First-principles data

| formula | method | remark | reaction threshold energy from thermochemistry at 0 K [eV] |
|---|---|---|---|
| gas-phase dissociative electron attachment e⁻ + MoF5(SMe) → MoF5⁻ + SMe | r²SCAN-D4//ωB97X-D3(BJ) | not checked against measurements | -1.15 |
| reaction TaH2F3(g) + e⁻ → TaHF3(g) + H⁻(g) | CCSD(T)//ωB97X-D3(BJ) | not checked against measurements | 2.11 |
| gas-phase dissociative electron attachment e⁻ + GaH(OEt) → Ga(OEt) + H⁻ | B2GP-PLYP-D3(BJ)//ωB97X-D3(BJ) | not checked against measurements | 0.48 |
| dissociative electron ionisation of an isolated HfCl2Br2 molecule into HfClBr2⁺, atomic chlorine and 2 outgoing electrons | ωB97M-V//ωB97X-D3(BJ) | not checked against measurements | 12.88 |
| gas-phase dissociative electron attachment e⁻ + GeH3(iPr) → GeH2(iPr) + H⁻ | PBE0-D3(BJ)//ωB97X-D3(BJ) | not checked against measurements | 2.87 |
| gas-phase ion-pair formation e⁻ + GeH2Ph → GeHPh⁺ + H⁻ + e⁻ | ωB97M-V//ωB97X-D3(BJ) | not checked against measurements | 9.49 |
| gas-phase dissociative ionization e⁻ + SiF4(PMe3) → SiF3(PMe3)⁺ + F + 2 e⁻ | PBE0-D3(BJ)//ωB97X-D3(BJ) | not checked against measurements | 11.19 |
| gas-phase dissociative ionization e⁻ + ZrPhCl3 → ZrCl3 + Ph⁺ + 2 e⁻ | ωB97M-V//ωB97X-D3(BJ) | not checked against measurements | 11.49 |